Simulation summary

A phosphorus–vacancy defect pair (P_Si–v_Si) in quartz (silicon(IV) oxide) (P3₂21) (charge 0, spin 1/2, about C1 symmetry, nucleus: O with 2 Si at 1.67 Å, part of the defect, 2.86 Å from the atom with the most spin) was studied in r2SCAN on HSE06 geometries (remark: in a test radical the isotropic part was over 25% off the all-electron value), where its ¹⁷O isotropic hyperfine coupling constant equals 0.93 MHz and its ¹⁷O dipolar hyperfine coupling T (A∥ = a_iso + 2T) equals -0.31 MHz.